First-principles data

[optB86b-vdW] orthorhombic Si2Se (space group #59): volume = 22 Å³/atom
[HSE06+D3] trigonal MoSeS (molybdenum sulfide selenide) (space group #164): volume = 18 Å³/atom